DFT results

r2SCAN+rVV10 predicts that Nb3TeIBr3Cl3 (P3m1) has a barrier height for layer gliding of 3.48 meV/Å² and a sliding energy barrier (higher value if there are two interlayer gaps) of 3.48 meV/Å².